Computed values

Formula, System, Functional, Remark, BE(Hf 4f7/2) relative to E_vac of the surface prior to adsorption (single-line experimental calibration) [eV]
F/a-HfO2 at 6.7 F atoms nm⁻², "surface Hf atom (bonded to 5 O and F, and to O of the adsorbate; 3.9 Å below the adsorbate-free surface's top heavy atom; one of 2 alike) beside adsorbed atomic O, coverage = 0.84/nm2", r²SCAN ΔSCF on r²SCAN+rVV10 geometries, "its lab check passed, but had no case like this; one small patch, and a learned potential made the glass; the surface is metastable, as it has a lower form; its calibration, in a metal, may not carry over; a bond of the surface opens; less sure for a transition metal in a compound", 22.37